DFT results

Within r2SCAN+U, Mg₃V₅O₄(BO₃)₄ (P1, No. 1) is found to have an average net Bader charge per Mg atom of 1.77 e, an average net Bader charge per V atom of 1.88 e, an average net Bader charge per B atom of 2.42 e and an average net Bader charge per O atom of -1.52 e.
Within r2SCAN+rVV10, Re3Se4Cl (P-1) is found to have a B0 of 37 GPa.
Ba₂NiIr (R3m, No. 160) was studied in r2SCAN+rVV10, where its wavelength at the reflectance minimum equals 530 nm and its dip reflectivity R_dip equals 41 %.
BaSrIrCu (R3m) was studied in r2SCAN+rVV10, where its ratio of absorption cross-section to particle volume for a small sphere suspended in water at wavelengths of 400 to 700 nm equals 21 μm²/μm³ and its ratio of absorption cross-section to particle volume for a small sphere suspended in water at wavelengths of 700 to 1350 nm equals 10 μm²/μm³.
Li2TcO4 (I-42d) was studied in DFT (r2SCAN), where its net spin moment equals 0.14 μ_B/atom.
Within r2SCAN+rVV10 shifted to the HSE06 gap, C₁₄H₁₀Br₂CoN₂S₂ (P2/c, No. 13) is found to have an optical absorption edge at 1 μm⁻¹ (direct transitions only) of 3.91 eV, a calculated energy difference ΔE (absorption onset minus band gap) of 0.01 eV, an optical absorption edge at 10 μm⁻¹ (direct transitions only) of 4.91 eV, a direct contribution to the absorption coefficient at 589 nm of 0.00 per μm and an ideal solar conversion efficiency of a 0.5 micron thick PV cell without phonon-assisted absorption of 0.1 %.
Na₂CeYO₄ (P2/m, No. 10) was studied in r2SCAN+U, where its Y–O nearest-neighbor distance equals 2.29 Å, its Ce–O nearest-neighbor distance equals 2.38 Å and its Na–O nearest-neighbor distance equals 2.52 Å.
Within r2SCAN+rVV10, CsK2OCl (P4/mmm) is found to have a me* (∥ ab) of 0.46 m₀ and an electron effective mass along c of 0.42 m₀.